First-principles data

compound, symmetry, theory, result
PtTe2, "P63mc, hexagonal", r2SCAN+rVV10, Pt 5d PDOS at E_F (states/eV/Pt atom) 0.23; Te 5s PDOS at E_F (states/eV/Te atom) 0.019; Te 5p PDOS at E_F (states/eV/Te atom) 0.29
Cu3Au4, C2/m, DFT-r2SCAN, Cu 3d PDOS at E_F (states/eV/Cu atom) 0.099; Au 5d PDOS at E_F (states/eV/Au atom) 0.080
V2MoCr, "P4/mmm, tetragonal", DFT-r2SCAN, V 3d PDOS at E_F (states/eV/V atom) 0.68; Mo 4d PDOS at E_F (states/eV/Mo atom) 0.47; Cr 3d PDOS at E_F (states/eV/Cr atom) 0.56
Sc2Ni3Zn2, "R-3m, rhombohedral", DFT-r2SCAN, Sc 3d PDOS at E_F (states/eV/Sc atom) 0.56; Ni 3d PDOS at E_F (states/eV/Ni atom) 0.33; Zn 3d PDOS at E_F (states/eV/Zn atom) 0.009
Ca2ScPd9, "P4/mmm, tetragonal", DFT-r2SCAN, Ca 3d PDOS at E_F (states/eV/Ca atom) 0.20; Sc 3d PDOS at E_F (states/eV/Sc atom) 0.43; Pd 4d PDOS at E_F (states/eV/Pd atom) 0.64
YGeBi, Cmcm, r2SCAN+rVV10, Y 4d PDOS at E_F (states/eV/Y atom) 0.39; Ge 4s PDOS at E_F (states/eV/Ge atom) 0.016; Ge 4p PDOS at E_F (states/eV/Ge atom) 0.18; Bi 6s PDOS at E_F (states/eV/Bi atom) 0.043; Bi 6p PDOS at E_F (states/eV/Bi atom) 0.26
Rb3ThPu2S6, C2/m, r2SCAN+rVV10, Th 6d PDOS at E_F (states/eV/Th atom) 0.41; Th 5f PDOS at E_F (states/eV/Th atom) 0.13; Pu 6d PDOS at E_F (states/eV/Pu atom) 0.23; Pu 5f PDOS at E_F (states/eV/Pu atom) 3.12; S 3p PDOS at E_F (states/eV/S atom) 0.036
Sr3AcMn2O8, "Amm2, orthorhombic", r2SCAN+U, Sr 4d PDOS at E_F (states/eV/Sr atom) 0.002; Mn 3d PDOS at E_F (states/eV/Mn atom) 0.17; Ac 6d PDOS at E_F (states/eV/Ac atom) 0.004; Ac 5f PDOS at E_F (states/eV/Ac atom) 0.001; O 2p PDOS at E_F (states/eV/O atom) 0.030
Y3PdIn3Ge2, "P-62m, hexagonal", DFT-r2SCAN, Y 4d PDOS at E_F (states/eV/Y atom) 0.65; Pd 4d PDOS at E_F (states/eV/Pd atom) 0.31; In 5s PDOS at E_F (states/eV/In atom) 0.085; In 5p PDOS at E_F (states/eV/In atom) 0.25; Ge 4s PDOS at E_F (states/eV/Ge atom) 0.052; Ge 4p PDOS at E_F (states/eV/Ge atom) 0.18
MnFe4Ga, "P-1, triclinic", DFT-r2SCAN, Mn 3d PDOS at E_F (states/eV/Mn atom) 0.58; Fe 3d PDOS at E_F (states/eV/Fe atom) 0.54; Ga 4s PDOS at E_F (states/eV/Ga atom) 0.050; Ga 4p PDOS at E_F (states/eV/Ga atom) 0.24
Mg2Au3Al5, "Cmc21, orthorhombic", DFT-r2SCAN, Au 5d PDOS at E_F (states/eV/Au atom) 0.058; Al 3p PDOS at E_F (states/eV/Al atom) 0.31
Nd3Cu4Sn4, "Immm, orthorhombic", DFT-r2SCAN, Nd 5d PDOS at E_F (states/eV/Nd atom) 0.34; Cu 3d PDOS at E_F (states/eV/Cu atom) 0.068; Sn 5s PDOS at E_F (states/eV/Sn atom) 0.011; Sn 5p PDOS at E_F (states/eV/Sn atom) 0.19
Ca2Ag4Ga5, "Immm, orthorhombic", DFT-r2SCAN, Ca 3d PDOS at E_F (states/eV/Ca atom) 0.40; Ag 4d PDOS at E_F (states/eV/Ag atom) 0.055; Ga 4s PDOS at E_F (states/eV/Ga atom) 0.059; Ga 4p PDOS at E_F (states/eV/Ga atom) 0.39
Zr8Cu3Zn, "P4/mmm, tetragonal", DFT-r2SCAN, Zr 4d PDOS at E_F (states/eV/Zr atom) 0.71; Cu 3d PDOS at E_F (states/eV/Cu atom) 0.092; Zn 3d PDOS at E_F (states/eV/Zn atom) 0.014
Au2ZnAl6, Immm, DFT-r2SCAN, Au 5d PDOS at E_F (states/eV/Au atom) 0.039; Zn 3d PDOS at E_F (states/eV/Zn atom) 0.010; Al 3p PDOS at E_F (states/eV/Al atom) 0.27
Zr2RhAu, Amm2, DFT-r2SCAN, Zr 4d PDOS at E_F (states/eV/Zr atom) 0.82; Rh 4d PDOS at E_F (states/eV/Rh atom) 0.25; Au 5d PDOS at E_F (states/eV/Au atom) 0.082